Simulation summary

r2SCAN meta-GGA gives CaGdGaHfO6 [Pc, #7] a computed least direct gap of 4.86 eV.
r2SCAN meta-GGA predicts that the (111) surface of Na4B2O5 [C2/c] has an ionization potential of 4.19 eV.
r2SCAN meta-GGA predicts that LaPd11Ag24 [Cm, #8] has a density of 10.63 g/cm³, an energy above competing phases of 62 meV/atom, a cohesive energy of 3.37 eV/atom and a states at Fermi level of 0.29 per eV per atom.
r2SCAN+rVV10 gives K3Li2Ag4Sb3S12 [I-4] a volume of 24.2 Å³ per atom.